formula; system; method; remark; ¹⁷O QCC (C_Q) [MHz]
a-InGaZnO4 model prepared by cooling at 270 K/ps; "O atom (bonded to 2 In, 1 Ga and 1 Zn; to 2 In and 1 Ga without the defect; 3.47 Å from the defect) at interstitial H (charge -1; as a hydroxyl; nearest metals Zn at 2.4 Å, Ga at 2.4 Å, Ga at 2.8 Å, Ga at 3.4 Å and Ga at 3.6 Å)"; HSE06 on r2SCAN geometries; "such values missed their lab check; a learned potential made the glass; metals trap two of the electrons, and in HSE06 such forms are almost never as stable as charge +1; includes a lasting rearrangement of the glass"; 4.37